DFT results

Q: What does r2SCAN + one-dimensional multiphonon theory with HSE06 coupling give for Ru(Hf) in m-HfO2 (total magnetic moment 2 μB for q = 0 and 1 μB for q = -1) (remark: other routes probably dominate; such values missed their lab check badly, and real capture can be far faster)?
A: The electron capture cross section by direct multiphonon emission at 300 K for the defect in charge state 0 is 4.2e-22 cm².

Q: What does HSE06 + one-dimensional multiphonon theory give for Rh(Ga) in GaN (total magnetic moment 2 μB for q = 0 and 3 μB for q = -1) (remark: from an extrapolated curve; other routes probably dominate; depends on where the coupling is taken; such values missed their lab check badly, and real capture can be far faster)?
A: The direct MPE hole capture cross section at 300 K (initial charge -1) is 1.8e-21 cm², the direct MPE hole capture cross section at 150 K (initial charge -1) is 4.9e-22 cm², the direct MPE hole capture cross section at 450 K (initial charge -1) is 1.1e-20 cm², the direct multiphonon rate coefficient for hole capture at T = 300 K into the defect with initial charge q = -1 is 1.8e-14 cm³/s and the apparent activation energy Eσ for hole capture at charge -1, from the cross-section near 300 K is 0.09 eV.

Q: What does r2SCAN + one-dimensional multiphonon theory with HSE06 coupling give for C(i) in 4H-SiC (spin state with total moment 2 μB for defect charge 0 and 1 μB for defect charge -1, metastable form of the defect at charge -1) (remark: the spin is unsure; such values missed their lab check badly, and real capture can be far faster)?
A: The electron capture cross section by direct multiphonon emission at 300 K for the defect in charge state 0 is 1.3e-15 cm².

Task: estimate the HSE06 + one-dimensional multiphonon theory result for Ge(Si)–V(N) in β-Si3N4 (N sublattice position coordinated by 3 Si atoms, mean separation 1.73 Å, total spin magnetization 0 μB (charge state +1), 1 μB (charge state 0), metastable state of the +1 defect) (remark: such values missed their lab check badly, and real capture can be far faster).
Answer: direct MPE hole capture cross section at 300 K (initial charge 0) 1.4e-20 cm², direct MPE hole capture cross section at 150 K (initial charge 0) 6.2e-21 cm², direct MPE hole capture cross section at 450 K (initial charge 0) 4.6e-20 cm², direct multiphonon rate coefficient for hole capture at T = 300 K into the defect with initial charge q = 0 1.7e-13 cm³/s and apparent activation energy Eσ for hole capture at charge 0, from the cross-section near 300 K 0.06 eV